r2SCAN meta-GGA predicts that a LaRu<sub>2</sub>/c-BN(001) stack has an interface energy per unit area of 2.53 J/m^2. r2SCAN meta-GGA gives a HfW<sub>2</sub>/SiGe(110) stack an interface energy per unit area of 0.39 J/m^2. r2SCAN meta-GGA predicts that a ZrNi<sub>2</sub>Ga/4H-SiC(000-1) stack has an interface energy per unit area of 1.51 J/m^2. r2SCAN meta-GGA gives a NbSn<sub>2</sub>/Si(001) stack an interface energy per unit area of 1.05 J/m^2. r2SCAN meta-GGA predicts that a Zr<sub>2</sub>Pd/GaAs(001) stack has an interface energy per unit area of -0.66 J/m^2. r2SCAN meta-GGA predicts that TiCr2 on β-Ga2O3(001) has an interface energy per unit area of -1.56 J/m^2. r2SCAN meta-GGA predicts that a CuAl<sub>2</sub>/β-Ga<sub>2</sub>O<sub>3</sub>(010) stack has an interface energy per unit area of -1.53 J/m^2. r2SCAN meta-GGA predicts that an Y<sub>5</sub>Ge<sub>3</sub>/4H-SiC(000-1) stack has an interface energy per unit area of 1.45 J/m^2. r2SCAN meta-GGA predicts that a ZrGa<sub>2</sub>/4H-SiC(0001) stack has an interface energy per unit area of 2.08 J/m^2. r2SCAN meta-GGA predicts that Y3Ge5 on CdSe(000-1) has an interface energy per unit area of -1.16 J/m^2. r2SCAN meta-GGA predicts that a Rh<sub>2</sub>P/AlN(0001) stack has an interface energy per unit area of 2.45 J/m^2. r2SCAN meta-GGA predicts that a HfNi<sub>2</sub>Ga/AlGaAs<sub>2</sub>(110) stack has an interface energy per unit area of 0.72 J/m^2.